First-principles data

Task: estimate the SevenNet-l3i5 (machine-learned potential) result for Ge3Sn [P-3m1] (+1.6% biaxial strain in the (0001) plane, other dimensions held).
Answer: lowest optical phonon frequency at Γ (imaginary shown as negative) 34.88 cm^-1